Calculated properties

An O atom (bonded to 2 In and 1 Ga; to 1 In, 1 Ga and 1 Zn without the defect; 3.49 Å from the defect) at interstitial H (charge +1; as a hydroxyl; nearest metals Ga at 2.5 Å, Ga at 2.7 Å, In at 2.8 Å, Ga at 3.3 Å and Ga at 3.9 Å) in InGaZnO4 in a low-density amorphous state at 4.75 g/cm³ was studied in r2SCAN meta-GGA (remark: not checked against measurements; a learned potential made the glass; includes a lasting rearrangement of the glass; without the cell's charged background, about 0.2 eV higher per unit of positive charge; with the core hole its sign may differ), where its initial-state O 1s binding energy relative to the average for oxygen in the defect-free film equals -0.04 eV and its O 1s BE shift (initial state only, same atom, defective minus pristine) equals -0.04 eV.